We ran r2SCAN on CuMg₉O₁₀ (C2/m, #12) and found that its hole eff. mass (b direction) is 2.8 m_0.
We ran r2SCAN on Zr₄Zn₃Al (P4/mmm, #123) and found that its Fermi-level density of states is 0.58 per eV per atom.
We ran r2SCAN on Zr₂PdAu₃Al₂ (P3m1, #156) and found that its 4d orbital population per Zr atom (occupied states) is 3.0, its normalized first moment of the occupied Zr 4d projected density of states about EF is -2.68 eV, its 4d orbital population per Pd atom (occupied states) is 9.2, its normalized first moment of the occupied Pd 4d projected density of states about EF is -3.91 eV, its 5d orbital population per Au atom (occupied states) is 9.5 and its normalized first moment of the occupied Au 5d projected density of states about EF is -5.78 eV.
When La₅Ni₂Ge (I4/mcm, #140) is calculated with r2SCAN (remark: metallic, and in good metals electrons carry most of the heat), the Pugh's ductility index (B/G) is 4.08, the longitudinal speed of sound is 3.16 km/s, the speed of sound (transverse waves) is 1.36 km/s, the mean sound speed is 1.53 km/s, the TD is 153 K and the minimum lattice thermal conductivity is 0.37 W m-1 K-1.